HSE06 hybrid DFT predicts that the N_O defect in a-In-Ga-Zn-O with a cation ratio of In:Ga:Zn = 4:2:3 (E_F at the CBM, chemical potentials referenced to ½N2 and ½O2) (remark: a learned potential made the glass; not checked against measurements, and a related check on crystals missed; a single hole may be bound too weakly) has a std. dev. of formation energy over sites, q = 0 of 0.22 eV.
DD-PBE0 gives F on O's site in amorphous In-Ga oxide (In:Ga = 2:1) (Fermi level at the conduction band minimum, against ½F2 and ½O2) (remark: a learned potential made the glass; not checked against measurements) a std. dev. of formation energy over sites, q = +1 of 0.38 eV.
HISS gives the V_O+H complex in a-InZnO with In:Zn = 1:3 (E_F at the CBM, chemical potentials referenced to ½O2 and ½H2) (remark: a learned potential made the glass; not checked against measurements) a std. dev. of formation energy over sites, q = +1 of 0.38 eV.
HSE06 (relaxed in HSE06) gives substitutional hydrogen on an oxygen site, H_O, in amorphous indium gallium zinc oxide (In:Ga:Zn = 5:1:6) (E_F at the CBM, chemical potentials referenced to ½O2 and ½H2) (remark: a learned potential made the glass; not checked against measurements; some of its traps are shallow in r2SCAN, and may ionise in a larger cell) a std. dev. of formation energy over sites, q = -1 of 0.66 eV.
DD-PBE0 predicts that an O vacancy in amorphous In-Ga-Zn oxide (In:Ga:Zn = 3:1:1) (Fermi level at the conduction band minimum, against ½O2) (remark: a learned potential made the glass; not checked against measurements; some of its traps are shallow in r2SCAN, and may ionise in a larger cell) has a std. dev. of formation energy over sites, q = 0 of 0.43 eV.
HSE06 (relaxed in HSE06) predicts that interstitial F in amorphous In-Zn-O with an In/Zn atomic ratio of 1/1 (E_F at the CBM, referenced to ½F2) (remark: a learned potential made the glass; not checked against measurements) has a std. dev. of formation energy over sites, q = -1 of 0.29 eV.
HISS predicts that the O-site Cl dopant in low-density a-InGaZnO4 (5.24 g/cc) (E_F at the CBM, chemical potentials referenced to ½Cl2 and ½O2) (remark: a learned potential made the glass; not checked against measurements) has a std. dev. of formation energy over sites, q = +1 of 0.34 eV.
HSE06 (relaxed in HSE06) gives missing oxygen atom in amorphous In-Ga-Zn oxide with In, Ga and Zn in the atomic ratio 1:2:1 (E_F at the CBM, referenced to ½O2) (remark: a learned potential made the glass; not checked against measurements) a std. dev. of formation energy over sites, q = +2 of 0.76 eV and a std. dev. of formation energy over sites, q = 0 of 0.29 eV.
DD-PBE0 gives a substitutional nitrogen impurity (N_O) in an amorphous oxide of In and Zn in the atomic ratio 2:1 (E_F at the CBM, chemical potentials referenced to ½N2 and ½O2) (remark: a learned potential made the glass; not checked against measurements, and a related check on crystals missed) a std. dev. of formation energy over sites, q = +1 of 0.47 eV and a std. dev. of formation energy over sites, q = -1 of 0.36 eV.
r2SCAN meta-GGA predicts that the F_O defect in a-In-Ga-Zn-O with a cation ratio of In:Ga:Zn = 1:1:2 (E_F at the CBM, chemical potentials referenced to ½F2 and ½O2) (remark: a learned potential made the glass; not checked against measurements) has a std. dev. of formation energy over sites, q = +1 of 0.25 eV.
HISS gives oxygen interstitial (O_i) in a-In-Ga-Zn-O with In:Ga:Zn = 2:1:2 (E_F at the CBM, referenced to ½O2) (remark: a learned potential made the glass; not checked against measurements, and a related check on crystals missed) a std. dev. of formation energy over sites, q = 0 of 0.26 eV and a std. dev. of formation energy over sites, q = -2 of 0.39 eV.
HSE06 (relaxed in HSE06) predicts that an O vacancy holding one H in amorphous In-Ga-Zn oxide (In:Ga:Zn = 1:3:2) (Fermi level at the conduction band minimum, against ½O2 and ½H2) (remark: a learned potential made the glass; not checked against measurements; some of its traps are shallow in r2SCAN, and may ionise in a larger cell) has a std. dev. of formation energy over sites, q = -1 of 0.49 eV.
HISS predicts that the N_O defect in a-In-Ga-Zn-O with a cation ratio of In:Ga:Zn = 2:2:1 (E_F at the CBM, chemical potentials referenced to ½N2 and ½O2) (remark: a learned potential made the glass; not checked against measurements, and a related check on crystals missed; a single hole may be bound too weakly) has a std. dev. of formation energy over sites, q = 0 of 0.22 eV.
r2SCAN meta-GGA gives a substitutional nitrogen impurity (N_O) in an amorphous oxide of In and Ga in the atomic ratio 1:1 (E_F at the CBM, chemical potentials referenced to ½N2 and ½O2) (remark: a learned potential made the glass; not checked against measurements, and a related check on crystals missed; a single hole may be bound too weakly) a std. dev. of formation energy over sites, q = 0 of 0.17 eV.
DD-PBE0 gives interstitial H in amorphous In-Ga-Zn oxide (In:Ga:Zn = 2:1:1) (Fermi level at the conduction band minimum, against ½H2) (remark: a learned potential made the glass; not checked against measurements) a std. dev. of formation energy over sites, q = +1 of 0.24 eV and a standard deviation σ of the site-resolved formation energies at charge -1 (hydridic H only at charge -1) of 0.25 eV.
HSE06 (relaxed in HSE06) gives an O vacancy holding one H in amorphous In-Zn oxide (In:Zn = 1:5) (Fermi level at the conduction band minimum, against ½O2 and ½H2) (remark: a learned potential made the glass; not checked against measurements) a std. dev. of formation energy over sites, q = +1 of 0.34 eV.
HSE06 hybrid DFT predicts that N on O's site in amorphous In-Ga-Zn oxide (In:Ga:Zn = 2:1:3) (Fermi level at the conduction band minimum, against ½N2 and ½O2) (remark: a learned potential made the glass; not checked against measurements, and a related check on crystals missed) has a std. dev. of formation energy over sites, q = +1 of 0.48 eV and a std. dev. of formation energy over sites, q = -1 of 0.32 eV.
r2SCAN meta-GGA predicts that an O vacancy holding one H in amorphous In-Ga-Zn oxide (In:Ga:Zn = 1:1:4) (Fermi level at the conduction band minimum, against ½O2 and ½H2) (remark: a learned potential made the glass; not checked against measurements) has a std. dev. of formation energy over sites, q = +1 of 0.33 eV.
HSE06 hybrid DFT gives Cl on O's site in amorphous In-Zn oxide (In:Zn = 5:1) (Fermi level at the conduction band minimum, against ½Cl2 and ½O2) (remark: a learned potential made the glass; not checked against measurements; the sites that gave a value needn't be typical; some sites trap no further electrons; some of its traps are shallow in r2SCAN, and may ionise in a larger cell) a std. dev. of formation energy over sites, q = -1 of 0.54 eV.
HSE06 hybrid DFT predicts that fluorine interstitial (F_i) in a-In-Ga-Zn-O with In:Ga:Zn = 2:3:1 (E_F at the CBM, referenced to ½F2) (remark: a learned potential made the glass; not checked against measurements) has a std. dev. of formation energy over sites, q = -1 of 0.31 eV.
HSE06 (relaxed in HSE06) gives interstitial H in amorphous Ga-Zn-O with an Ga/Zn atomic ratio of 1/5 (E_F at the CBM, referenced to ½H2) (remark: a learned potential made the glass; not checked against measurements; some of its traps are shallow in r2SCAN, and may ionise in a larger cell) a std. dev. of formation energy over sites, q = -1 of 0.28 eV.
HSE06 hybrid DFT predicts that F on O's site in amorphous In2O3 (Fermi level at the conduction band minimum, against ½F2 and ½O2) (remark: a learned potential made the glass; not checked against measurements; the sites that gave a value needn't be typical; some sites trap no further electrons; some of its traps are shallow in r2SCAN, and may ionise in a larger cell) has a std. dev. of formation energy over sites, q = -1 of 0.79 eV.
DD-PBE0 gives missing oxygen atom in amorphous In-Ga-Zn oxide with In, Ga and Zn in the atomic ratio 1:4:1 (E_F at the CBM, referenced to ½O2) (remark: a learned potential made the glass; not checked against measurements) a std. dev. of formation energy over sites, q = +2 of 0.69 eV.
HISS gives interstitial Cl in amorphous In-Ga-O with an In/Ga atomic ratio of 1/5 (E_F at the CBM, referenced to ½Cl2) (remark: a learned potential made the glass; not checked against measurements) a std. dev. of formation energy over sites, q = -1 of 0.39 eV.
HSE06 (relaxed in HSE06) predicts that missing oxygen atom in amorphous In-Ga-Zn oxide with In, Ga and Zn in the atomic ratio 3:2:1 (E_F at the CBM, referenced to ½O2) (remark: a learned potential made the glass; not checked against measurements) has a std. dev. of formation energy over sites, q = +2 of 0.57 eV.
HSE06 (relaxed in HSE06) predicts that N on O's site in amorphous In-Zn oxide (In:Zn = 1:2) (Fermi level at the conduction band minimum, against ½N2 and ½O2) (remark: a learned potential made the glass; not checked against measurements, and a related check on crystals missed) has a std. dev. of formation energy over sites, q = +1 of 0.36 eV, a std. dev. of formation energy over sites, q = 0 of 0.17 eV and a std. dev. of formation energy over sites, q = -1 of 0.28 eV.
r2SCAN meta-GGA gives substitutional hydrogen on an oxygen site, H_O, in amorphous indium gallium zinc oxide (In:Ga:Zn = 4:1:1) (E_F at the CBM, chemical potentials referenced to ½O2 and ½H2) (remark: a learned potential made the glass; not checked against measurements; some of its traps are shallow in r2SCAN, and may ionise in a larger cell) a std. dev. of formation energy over sites, q = -1 of 0.44 eV.
DD-PBE0 predicts that fluorine interstitial (F_i) in a-In-Ga-Zn-O with In:Ga:Zn = 3:1:2 (E_F at the CBM, referenced to ½F2) (remark: a learned potential made the glass; not checked against measurements) has a std. dev. of formation energy over sites, q = -1 of 0.29 eV.